Task: estimate the r²SCAN+rVV10 result for Ta(NMe2)5 adsorbed on amorphous HfO2 with 6.7 OH per nm² (associative (non-dissociative) adsorption at 0.84 nm⁻²) (remark: one small patch, and a learned potential made the glass; a bond of the surface opens).
Answer: shortest N(adsorbate)-Hf(surface) bond length 2.41 angstrom, shortest Ta(adsorbate)-O(surface) bond length 2.05 angstrom, shortest H-bond distance r(H···N), surface O-H donor 1.78 angstrom, largest Ta-N bond length change upon adsorption 0.353 angstrom, largest C-N bond length change upon adsorption 0.026 angstrom and largest C-H bond length change upon adsorption -0.011 angstrom